D019 Fe3Ga, spins up-up-down; PBEsol; average nearest-neighbor distance: 2.471 Å
TiNiGeSi in Pmn2_1, no. 31; MACE-MPA-0 (machine-learned potential); formation energy: -0.43 eV per atom
HfSn2SSe5 in P3m1, no. 156, +1.5% uniaxial strain along [1-100], other dimensions held; vdW-DF; hole effective mass mh* harmonically averaged over directions: 0.644 m_e
Ta3MoC4 in Pm-3m; TM; V/N: 10.9 Å3/atom
scandium indium nitride Sc5InN6 in P4/mmm, no. 123; HSEsol; theoretical energy gap: 1.09 eV
cerium iridium boride CeIr3B in Pm-3m, no. 221; SevenNet-l3i5 (machine-learned potential); bulk modulus K: 198 GPa
C2N4O4S3 in C2/c, no. 15, at 4.5 GPa; rVV10; hole effective mass mh* harmonically averaged over directions: 2.085 m_e
lithium lanthanum niobium oxide LiLa2NbO6 in P2_1/c, no. 14, +1% uniaxial strain along [001]; optB88-vdW; conduction-band effective mass: 2.03 m_e
CsPdO6Br in P312, +1.5% biaxial strain in the (11-20) plane; HSE06; theoretical energy gap: 3.20 eV
cobalt copper oxide CoCuO4 in I4_1md, no. 109, at 8 GPa; MS0 (remark: doubtful: the run may have ended in a false, metastable or unconverged electronic or spin state); highest spin magnetic moment among all atomic sites: 0.660 μ_B
Ta-Co-Mo compound Ta3Co2Mo4 in P-3m1, no. 164, on the lattice of Ta3W2Mo4; HSE06; DOS near EF (about ±0.2 eV): 0.683 states/eV per atom; spin polarisation of the electronic states near the Fermi level: 22.63 %; highest spin magnetic moment among all atomic sites: 2.185 μ_B
PdO2F5 in P1; LDA; DOS near EF (about ±0.2 eV): 0.648 states/eV per atom